{"formula": "rock salt MgO", "case": "As diffusing interstitially, path: the lowest for long-range travel, charge +3", "xc": "r2SCAN", "remark": "not checked against measurements", "lowest principal value of the saddle's elastic dipole less the ground state's orientation average (positive if it expands the crystal) [eV]": -8.1, "middle principal value of the saddle's elastic dipole less the ground state's orientation average (positive if it expands the crystal) [eV]": 7.3, "highest principal value of the saddle's elastic dipole less the ground state's orientation average (positive if it expands the crystal) [eV]": 13.7}
{"formula": "fcc Rh", "case": "vacancy-mediated Al diffusion on the Rh sublattice, path: the lowest for long-range travel", "xc": "r2SCAN", "remark": "a rival form or path lies close; the same calculation in PBEsol missed its lab check", "lowest principal value of the saddle's elastic dipole less the ground state's orientation average (positive if it expands the crystal) [eV]": 0.2, "middle principal value of the saddle's elastic dipole less the ground state's orientation average (positive if it expands the crystal) [eV]": 0.4, "highest principal value of the saddle's elastic dipole less the ground state's orientation average (positive if it expands the crystal) [eV]": 10.6}
{"formula": "alpha-Al₂O₃", "case": "Ga diffusing interstitially, path: the lowest for long-range travel, charge +1", "xc": "HSE06", "remark": "a rival form or path lies close; not checked against measurements", "lowest principal value of the saddle's elastic dipole less the ground state's orientation average (positive if it expands the crystal) [eV]": -8.4, "middle principal value of the saddle's elastic dipole less the ground state's orientation average (positive if it expands the crystal) [eV]": 1.0, "highest principal value of the saddle's elastic dipole less the ground state's orientation average (positive if it expands the crystal) [eV]": 5.3}
{"formula": "diamond cubic Si", "case": "vanadium diffusing interstitially, path: the lowest for long-range travel, charge +2", "xc": "PBEsol", "remark": "the same calculation in r2SCAN missed its lab check", "lowest principal value of the saddle's elastic dipole less the ground state's orientation average (positive if it expands the crystal) [eV]": 2.8, "middle principal value of the saddle's elastic dipole less the ground state's orientation average (positive if it expands the crystal) [eV]": 6.1, "highest principal value of the saddle's elastic dipole less the ground state's orientation average (positive if it expands the crystal) [eV]": 6.4}